aqueous [Co(C6H5O2)(H2O)4]⁺, octahedral, quartet, ligand bound by 1 phenolic O and 1 phenolic OH, protonated at coordinated phenolic O; ligand, in any protonation state: catecholate
functional: B3LYP-D4/C-PCM with 12 explicit outer waters
mean bond length from Co to the ligand's phenolic O: 2.074 Å
mean bond length from Co to the ligand's phenolic OH: 2.121 Å
mean bond length from Co to water: 2.151 Å
number of hydrogen bonds donated to the outer waters: 9
number of hydrogen bonds accepted from the outer waters: 6